Simulation summary

4H-SiC (space group P6₃mc) in which As replaces 2.78% of the Si atoms (1.3×10²¹ cm⁻³), charge-neutral periodic doping, quasicubic site bonded to 4 carbon atoms, cell fixed to the undoped r2SCAN lattice, dopant site symmetry 3m, no spin-orbit interaction; HSE06 on r2SCAN geometries (remark: not checked against measurements; another form is close in energy, and other methods may prefer it); Fermi level position above the CBM: 0.349 eV
(NH2 + H)/AlN(10-10) at full coverage (one NH2 atop each surface Al, one H atop each surface N), band of the Al-N stretch of NH2 bonded to Al (mixed with the motion of the slab's own bonds; one mode per cell) at the reacting site after the step N-H* + Hf(NEtMe)4 → N-Hf(NEtMe)3* + HNEtMe, 0.9 nm² supercell; PBEsol (remark: not checked against measurements; the product may have lower forms); IIR per cell (E ⊥ surface): 10 km/mol
hydroxylated m-ZrO2(-111) with 4.5 × 10¹⁴ bridging OH/cm², MoO2Cl2 adsorbed on a full inhibitor layer of aniline (bound by aniline + OH* → C6H6N* + H2O; 2.3 per nm²), less one molecule per cell,, 1.33 nm² surface unit cell; transition-state theory on HSE06-D3(BJ)//r2SCAN+rVV10 (remark: not checked against measurements; with estimated vibrations); Arrhenius parameter Ea of molecular desorption at 400 °C: 2.24 eV; common logarithm of k_des in s⁻¹ for the molecularly adsorbed species leaving intact at 250 °C: -3.0; common logarithm of k_des in s⁻¹ for the molecularly adsorbed species leaving intact at 400 °C: 1.9; common logarithm of k_des in s⁻¹ for the molecularly adsorbed species leaving intact at 550 °C: 4.9
InIrLi2 [F-43m, No. 216]; PBEsol; unit-cell edge length a: 6.2321 Å
gaseous InF2⁻, singlet, anion of: indium difluoride; ωB97X-D3(BJ); zero point energy (ZPE): 0.062 eV
the Al vacancy on Al/Nb-terminated D022 Al3Nb(112), ideal cut; PBEsol + transition-state theory with r2SCAN vibrations (remark: the same calculation in r2SCAN missed its lab check on pure metals' adatoms; its lowest form is Nb vacancy plus Nb on Al's site); base-10 logarithm of the defect diffusion coefficient (cm²/s) parallel to [11-1] at 300 °C: -16.1; log10 of the surface-layer thickness–diffusivity product for mass transport (δD, cm^3 s^-1), 100 °C, along [11-1], at exact stoichiometry: -50.8; log10 of the surface-layer thickness–diffusivity product for mass transport (δD, cm^3 s^-1), 300 °C, along [11-1], at exact stoichiometry: -36.1; log10 of the surface-layer thickness–diffusivity product for mass transport (δD, cm^3 s^-1), 400 °C, along [11-1], at exact stoichiometry: -32.1
isolated neutral Zn–Kr atom pair, lowest electronic state found, relative to the separated-atom limit; scalar-relativistic PBE0 (remark: not checked against measurements); pair interaction energy at an interatomic distance of 2 Å: 3.232 eV; pair interaction energy at an interatomic distance of 2.2 Å: 1.842 eV; pair interaction energy at an interatomic distance of 2.4 Å: 1.072 eV; pair interaction energy at an interatomic distance of 2.6 Å: 0.624 eV; pair interaction energy at an interatomic distance of 2.8 Å: 0.358 eV; pair interaction energy at an interatomic distance of 3 Å: 0.200 eV
gaseous CH2CH2OH; ωB97M-V//ωB97X-D3(BJ) (remark: not checked against measurements); adiabatic ionization energy (AIE) including structural rearrangement of the cation: 6.29 eV
the fourth transition state in the aqueous cleavage of the Si-N bond of SiF3-NHSiH3 (a cluster model of silicon nitride) by water (helped by H3PO4), 3 further explicit waters, etchant at 1 mol/L, associative path; at this point: H transfer; ωB97M-V/SMD//B3LYP-D4; Si-N Wiberg bond order (bond to the leaving group): 0.46; IAO partial charge of the central Si: 1.93 e; net atomic charge of the leaving N from IAO population analysis: -0.93 e
Bi-doped Al Σ5 (210)[001] symmetric tilt grain boundary (fcc), 1 solute atom per 0.89 nm²; RPBE (remark: only its sign in r2SCAN was checked against measurements); effect of solute on work of separation, per solute atom, Rice-Wang (positive = cohesion-enhancing, negative = embrittling), ground-state solute site on either fracture surface: -1.14 eV
interstitial hydrogen in amorphous InGaZnO4 quenched at 3 K/ps, q = -1, H–Zn = 1.63 Å, H–In = 1.83 Å, nearest O at 2.63 Å from H; r2SCAN (remark: a learned potential made the glass; this method's wavenumbers just missed their lab check); top harmonic frequency among the H vibrations: 1788 cm-1; net Bader charge of H: -0.42 e
SiO2 on Si(001) under 1.5% biaxial tension, Si atom (bonded to 4 Si at 2.35 to 2.37 Å; 2.6 Å from the defect's centre; 8.7 Å into the Si from the interface) at interstitial H (charge -1; 8.8 Å into the Si from the interface) in a stack; HSE06 (remark: one small model of the interface); ground-state IAO charge of Si: -0.03 e
gaseous FeCl2(CO)4, name: tetracarbonyldichloroiron; r2SCAN-D4//ωB97X-D3(BJ); E_elec(quintet) − E_elec(singlet): 1.65 eV
dissociation of POBr into PO and Br in the gas phase; ωB97M-V//ωB97X-D3(BJ) (remark: not checked against measurements); bond dissociation energy D_0: 3.05 eV
Co_5 cluster on the clean RuO2(110) surface, putative global minimum, unreacted with the surface; r2SCAN+rVV10 (remark: this method missed its lab check; rests on an intact structure that is metastable against reacting with the surface; the slab's magnetism may be an artefact); fragmentation energy into adsorbed clusters of 3 and 2 atoms: 1.40 eV
Gd-substituted m-phase Hf0.5Zr0.5O2 (P21/c) with a Gd cation fraction of 6.25% and a compensating O-vacancy fraction of 1.56%, unstressed, disorder represented by a single Hf15Zr15Gd2O63 quasirandom cell; r2SCAN+rVV10; Born effective charge Z* of Gd (average): 3.95 e; Born effective charge Z* of Hf (average): 5.14 e; Born effective charge Z* of Zr (average): 5.23 e; Born effective charge Z* of O (average): -2.59 e
superlattice of alternating (111) layers of rock-salt MgO and CaO, 1 + 1 cation planes per period, cell relaxed to zero stress, R-3m; r2SCAN+rVV10 (remark: not checked against measurements); effective coordination number of Ca: 6; largest calcium shift from the ideal position: 0.00 Å; largest oxygen shift from the ideal position: 0.13 Å
4H-CSi [P6_3mc, No. 186], silicon divacancy, both defects at cubic (k) sites of the Si sublattice, net magnetic moment 2 μB when the charge is 0 and 3 μB when it is -1; DD-r2SCAN (remark: the same atoms are lower as another defect; the spin is unsure; may be a broken-symmetry spin state; such values missed their lab check); E_rel (q = 0, from the q = -1 geometry): 0.45 eV; mean number of phonons emitted (Huang–Rhys factor) on relaxing in charge state 0 from the charge -1 geometry: 6.8; effective mode energy in charge state 0, one-dimensional 0/-1 configuration coordinate: 59 meV; E_rel (q = -1, from the q = 0 geometry): 0.40 eV; mean number of phonons emitted (Huang–Rhys factor) on relaxing in charge state -1 from the charge 0 geometry: 6.0; effective mode energy in charge state -1, one-dimensional 0/-1 configuration coordinate: 59 meV
Laves phase Cu3Mg2Si, r2SCAN-relaxed structure; LAK + Boltzmann transport with a constant relaxation time (remark: the same calculation in r2SCAN missed its lab check on Hall coefficients for a constant mean free path; so anisotropic that a polycrystal's value can lie far from the mean); ordinary Hall coefficient R0 at 295 K in a weak field parallel to a (negative for electron-like carriers): 1.46 ×10⁻¹⁰ m³/C; normal Hall coefficient at 295 K in a weak magnetic field parallel to c (negative for n-type conduction): 0.875 ×10⁻¹⁰ m³/C; ordinary RH at 295 K (low-field limit, directional average, negative if electron-like): 1.27 ×10⁻¹⁰ m³/C
gaseous Sb(SH), name: (sulfanyl)antimony; ωB97M-V//ωB97X-D3(BJ); cation energy change on optimisation from the neutral molecule's geometry: -0.08 eV; E(anion, optimized) − E(anion, neutral geometry): -0.06 eV
one Zn atom on free-standing monolayer 1T-ZrS2 with two S vacancies, one in each face and as close as they can be; r2SCAN+rVV10 (remark: not checked against measurements; the empty opening is metastable); penetration barrier through the sheet from the landing site: 0.90 eV
gaseous PhNMe2⁺, doublet, cation of: N,N-dimethylaniline; ωB97X-D3(BJ); shortest C–H bond: 1.090 Å; longest bonded C–H distance: 1.100 Å; shortest N–C bond: 1.346 Å; longest bonded N–C distance: 1.468 Å; shortest C–C bond length: 1.378 Å; greatest internuclear distance between two C atoms bonded to each other: 1.436 Å
intermediate of the gas-phase ligand exchange NbCl5 + Al(N(CH3)2)3 → Nb(N(CH3)2)Cl4 + Al(N(CH3)2)2Cl, 2S+1 = 1, both reactant-side and product-side bonds present; PW6B95-D3(BJ)//ωB97X-D3(BJ) (remark: not checked against measurements); enthalpy at 298 K with respect to the infinitely separated reactants: -146.9 kJ/mol
second intermediate in the aqueous cleavage of the Hf-O bond of Hf(OH)3-OSi(OH)3 (a cluster model of a silicate of Hf) by HF with H3O⁺, 3 further explicit waters, etchant at 1 mol/L, its parts already together, a path on which the metal first binds the new group; at this point: with the bond whole and a new group other than water on the metal; ωB97M-V/SMD//B3LYP-D4; Hf-O Wiberg bond order (bond to the leaving group): 0.34; IAO partial charge of the central Hf: 1.79 e; net atomic charge of the leaving O from IAO population analysis: -0.85 e; Hf–F Wiberg index for the newly created bond: 0.71